DFT results

Task: estimate the r²SCAN result for CaSr2TeO6 (space group P2_1/c).
Answer: mean Bader charge (Sr) 1.63 e, mean Bader charge (Ca) 1.58 e, mean Bader charge (Te) 3.43 e and mean Bader charge (O) -1.38 e

Task: estimate the r²SCAN result for BiSn2In4 (space group R-3m).
Answer: mean Bader charge (In) 0.06 e, mean Bader charge (Sn) -0.07 e and mean Bader charge (Bi) -0.10 e

Task: estimate the r²SCAN result for Cu2ThGe2 (space group I4/mmm).
Answer: mean Bader charge (Th) 1.77 e, mean Bader charge (Cu) -0.20 e and mean Bader charge (Ge) -0.68 e

Q: What does r²SCAN give for Zr2SnP (space group R3m)?
A: The mean Bader charge (Zr) is 1.43 e, the mean Bader charge (Sn) is -1.00 e and the mean Bader charge (P) is -1.86 e.

Task: estimate the r²SCAN result for Al5V2Zr (space group I4/mmm).
Answer: mean Bader charge (Zr) 0.78 e, mean Bader charge (V) 0.23 e and mean Bader charge (Al) -0.25 e

Task: estimate the r²SCAN result for PdPt2Al2 (space group P4/mbm).
Answer: mean Bader charge (Pd) -0.19 e, mean Bader charge (Pt) -2.06 e and mean Bader charge (Al) 2.16 e

Q: What does r²SCAN give for BiLi3S3 (space group R-3)?
A: The mean Bader charge (Li) is 0.89 e, the mean Bader charge (Bi) is 1.39 e and the mean Bader charge (S) is -1.35 e.

Q: What does r²SCAN give for MgPd4Zn2Ge (space group P4/mmm)?
A: The mean Bader charge (Mg) is 1.61 e, the mean Bader charge (Pd) is -0.69 e, the mean Bader charge (Zn) is 0.41 e and the mean Bader charge (Ge) is 0.33 e.